- vitreous Nb2O5, reaction Nb-O + NH3 → Nb-NH2 + H-O of one molecule with one Nb-O bond, at the TS for cleavage of one typical Nb–O bond (length 2 Å, Nb–O–Nb angle 148°, Nb center bound to 6 O, departing O to 2 Nb): r²SCAN+rVV10 (remark: a learned potential made the glass; other bonds change too; the attacked bond doesn't fully break) net Bader charge of the niobium atom under attack 2.81 e, Bader effective charge of the departing O atom -1.16 e, QTAIM charge of the molecule's N atom -1.40 e, partial charge (Bader) on the transferred H 0.55 e